Computed values

Crystal & Method & Remark & Result \\
\hline
GaGeTe/SnSe bilayer & HSE06 with r2SCAN's spin-orbit shift & - & calculated lower sheet's gap 1.51 eV; calculated upper sheet's gap 1.58 eV \\
Mg(OH)2/W0.75Mo0.25Se2 bilayer & HSE06 with r2SCAN's spin-orbit shift & - & calculated lower sheet's gap 1.74 eV; calculated upper sheet's gap 4.69 eV \\
HfS2/MgAl2S4 bilayer & HSE06 with r2SCAN's spin-orbit shift & - & calculated lower sheet's gap 3.02 eV; calculated upper sheet's gap 2.01 eV \\
Mg(OH)2/In2Se3-oct bilayer & HSE06 with r2SCAN's spin-orbit shift & unreliable, as it has next to no gap & calculated lower sheet's gap 1.50 eV; calculated upper sheet's gap 4.69 eV \\
Bi2Te3/MoSi2N4 bilayer & HSE06 with r2SCAN's spin-orbit shift & - & calculated lower sheet's gap 2.40 eV \\
ZrNI/ZrNCl bilayer & HSE06 with r2SCAN's spin-orbit shift & - & calculated lower sheet's gap 2.88 eV; calculated upper sheet's gap 1.17 eV \\
WTe2 on Mo0.5W0.5Se2 & HSE06 with r2SCAN's spin-orbit shift & - & calculated lower sheet's gap 1.76 eV; calculated upper sheet's gap 1.14 eV \\
Mg(OH)2 on PtSeTe & HSE06 with r2SCAN's spin-orbit shift & - & calculated lower sheet's gap 1.13 eV; calculated upper sheet's gap 4.69 eV \\
WTeSe/WSe2 bilayer & HSE06 with r2SCAN's spin-orbit shift & - & calculated lower sheet's gap 1.72 eV; calculated upper sheet's gap 1.49 eV \\
Mg(OH)2/PtSeS bilayer & HSE06 with r2SCAN's spin-orbit shift & - & calculated lower sheet's gap 2.11 eV; calculated upper sheet's gap 4.69 eV \\
SnS2/MoO3 bilayer & HSE06 with r2SCAN's spin-orbit shift & - & calculated lower sheet's gap 3.04 eV; calculated upper sheet's gap 2.46 eV \\
PtO2/SnS bilayer & HSE06 with r2SCAN's spin-orbit shift & - & calculated lower sheet's gap 2.13 eV; calculated upper sheet's gap 3.43 eV \\
WSTe on SnSb2Te4 & HSE06 with r2SCAN's spin-orbit shift & - & calculated lower sheet's gap 0.585 eV; calculated upper sheet's gap 1.65 eV \\
PtSeS/PtS2 bilayer & HSE06 with r2SCAN's spin-orbit shift & - & calculated lower sheet's gap 2.62 eV; calculated upper sheet's gap 2.11 eV \\
TiNBr/SiH bilayer & HSE06 with r2SCAN's spin-orbit shift & unreliable, as it has next to no gap & calculated lower sheet's gap 2.91 eV; calculated upper sheet's gap 1.60 eV \\
MgBr2/MoTe2 bilayer & HSE06 with r2SCAN's spin-orbit shift & - & calculated lower sheet's gap 1.37 eV; calculated upper sheet's gap 5.90 eV \\
CdBr2/HfS3 bilayer & HSE06 with r2SCAN's spin-orbit shift & - & calculated lower sheet's gap 1.94 eV; calculated upper sheet's gap 4.38 eV \\
YOI/PtSeS bilayer & HSE06 with r2SCAN's spin-orbit shift & - & calculated lower sheet's gap 2.11 eV; calculated upper sheet's gap 4.44 eV \\
GaS/phosphorene bilayer & HSE06 with r2SCAN's spin-orbit shift & - & calculated lower sheet's gap 1.55 eV; calculated upper sheet's gap 3.30 eV \\
ZrSe3/PdS2 bilayer & HSE06 with r2SCAN's spin-orbit shift & - & calculated lower sheet's gap 2.21 eV; calculated upper sheet's gap 1.22 eV \\
CaI2 on WSSe & HSE06 with r2SCAN's spin-orbit shift & - & calculated lower sheet's gap 1.90 eV; calculated upper sheet's gap 4.65 eV \\
ZrSSe on Mo0.5W0.5Se2 & HSE06 with r2SCAN's spin-orbit shift & - & calculated lower sheet's gap 1.76 eV; calculated upper sheet's gap 1.38 eV \\
WSe2 on In2Se3-tet & HSE06 with r2SCAN's spin-orbit shift & - & calculated lower sheet's gap 1.50 eV; calculated upper sheet's gap 1.72 eV \\
BiOCl/ZrNBr bilayer & HSE06 with r2SCAN's spin-orbit shift & - & calculated lower sheet's gap 2.58 eV; calculated upper sheet's gap 3.51 eV \\
Bi2Te2S on BiOBr & HSE06 with r2SCAN's spin-orbit shift & - & calculated lower sheet's gap 3.08 eV \\
PtSTe/PtSeTe bilayer & HSE06 with r2SCAN's spin-orbit shift & - & calculated lower sheet's gap 1.13 eV; calculated upper sheet's gap 1.23 eV \\
MoSe2 on HfNCl & HSE06 with r2SCAN's spin-orbit shift & - & calculated lower sheet's gap 3.37 eV; calculated upper sheet's gap 1.79 eV \\
WSi2N4/MoSi2N4 bilayer & HSE06 with r2SCAN's spin-orbit shift & - & calculated lower sheet's gap 2.40 eV; calculated upper sheet's gap 2.73 eV \\
GaS on BiOBr & HSE06 with r2SCAN's spin-orbit shift & - & calculated lower sheet's gap 3.08 eV; calculated upper sheet's gap 3.30 eV \\
BN on Bi2Se3 & HSE06 with r2SCAN's spin-orbit shift & - & calculated lower sheet's gap 0.915 eV; calculated upper sheet's gap 5.65 eV \\
BiITe on WSe2 & HSE06 with r2SCAN's spin-orbit shift & - & calculated lower sheet's gap 1.72 eV; calculated upper sheet's gap 1.17 eV \\
LaOBr/WTeS bilayer & HSE06 with r2SCAN's spin-orbit shift & - & calculated lower sheet's gap 1.65 eV; calculated upper sheet's gap 5.54 eV \\